Calculated properties

crystal	symmetry	case	functional	surface energy [J/m2]	expt.
double perovskite CrNbO$_6$Sr$_2$(111) surface	-	a half-occupied layer of Cr termination above SrO$_3$	r2SCAN+U	1.81	-
Na3GeTe3	P21/c	(011) surface, ending in Na over Na	r2SCAN+rVV10	0.30	-
Ca2MgAl2Si3O12	P-1	(010) surface, ending in 2 O over MgAlO2	r2SCAN	1.13	-
orthorhombic Al$_4$O$_7$Sn(210) surface	#31	AlO$_3$ termination above Al	r2SCAN	0.98	-
LaPtSn3	Cmmm	(131) surface, ending in PtSn3 over 2 La	r2SCAN	0.72	-
trigonal calcium carbonate(10$\bar{1}$2) surface	#150	O termination above CaCO	r2SCAN	0.51	CaCO3 (R-3c): surface energy 0.23 J/m² (single crystal, 298 K)
tetragonal AlBaFO$_4$Sr$_2$(101) surface	#140	a half-occupied layer of O$_2$F termination above Sr, O, BaAl, O, Sr, O$_2$F and Sr	r2SCAN	0.98	-
hexagonal CoGaLa$_3$S$_7$(10$\bar{1}$0) surface	#173	a half-occupied layer of Co termination above S, S, LaS, LaS, GaS, La, S, S, S, S, La, GaS, LaS, LaS, S, S and 2 Co	r2SCAN	0.68	-
glaserite-type Cs$_3$Mo$_2$NaO$_8$(0001) surface	-	a half-occupied layer of Cs termination above O	r2SCAN	0.30	-
VP2O7	P21	(10-1) surface, ending in O (out of 3 O) over O, P2O, 2 O (out of 3 O) and O	r2SCAN+U	0.93	-
SrNi2Ge2	I4/mmm	(101) surface, ending in half a plane of Sr over Ni	r2SCAN	1.16	-
KReO4	I41/a	(101) surface, ending in O over O, Re and O	r2SCAN	0.30	-